InTa<sub>2</sub>Se<sub>2</sub>S<sub>2</sub> [Cm], neutral Se<sub>In</sub>, cell size N<sub>atoms</sub> = 35 by HSE06 => near-Fermi-level density of states (DOS, window half-width ≈ 0.4 eV) 0.346 states/eV per atom
Mo<sub>2</sub>V<sub>9</sub>ZrSi<sub>4</sub> [P1], two dopants in close proximity by HSE12 => near-Fermi-level density of states (DOS, window half-width ≈ 0.4 eV) 0.646 states/eV per atom
Hf<sub>4</sub>SiP [P4/mcc] by GGA-PBEsol => near-Fermi-level density of states (DOS, window half-width ≈ 0.4 eV) 0.399 states/eV per atom
NiBa<sub>2</sub>O<sub>4</sub> [I4/mmm], K<sub>Ba</sub>, with 25% potassium by r²SCAN => near-Fermi-level density of states (DOS, window half-width ≈ 0.4 eV) 0.728 states/eV per atom, spin polarization around the Fermi energy -56.73 %, total magnetic moment per cell 2.718 μ_B, maximum atom-resolved spin moment 0.781 μ_B
ScY<sub>7</sub>Si<sub>8</sub> [C2/m], two dopants in close proximity by GAM => near-Fermi-level density of states (DOS, window half-width ≈ 0.4 eV) 0.520 states/eV per atom
RhTiBaP2 [I-4m2, #119] by OFR2 => near-Fermi-level density of states (DOS, window half-width ≈ 0.4 eV) 0.467 states/eV per atom
ZnAg<sub>4</sub> [C2/m], Mg<sub>Zn</sub>, 1 out of 7 by HSE06 => near-Fermi-level density of states (DOS, window half-width ≈ 0.4 eV) 0.236 states/eV per atom
Mn5Si3-type Zr5Si3 [P63/mcm], Ir substituting for Zr (8-fold site), 1 in 20 by r²SCAN => near-Fermi-level density of states (DOS, window half-width ≈ 0.4 eV) 0.553 states/eV per atom